fluorinated bixbyite Y2O3(111), with 3.1 bridging F per nm², after adsorbing 3.1 HF per nm², 1.94 nm² cell / r2SCAN+rVV10 (remark: a rebuilt layer, which a real surface needn't reach; from a provisional projection) / mean F-Y ICOHP (added F bonded to 3 Y) -2.29 eV / mean F-Y bond order ICOBI (added F bonded to 3 Y) 0.24